Crystal  Case  Functional  Remark  2D density of O(film)···Re(electrode) close contacts [per nm²]  Shortest contact distance between film O and electrode Re atoms [angstrom]  Average O(film)–Re(electrode) bond length [angstrom]  2D density of Zn(film)···Re(electrode) close contacts [per nm²]  Shortest contact distance between film Zn and electrode Re atoms [angstrom]  Average Zn(film)–Re(electrode) bond length [angstrom]
Re(0001)/w-ZnO(0001)/Re(0001) junction in short circuit  8 cation planes thick, hcp Re strained to fit the film, single domain, at the interface that the polarization points away from  r²SCAN+rVV10  not checked against measurements; an interface reacted  25.9  2.08  2.13  29.6  2.74  3.03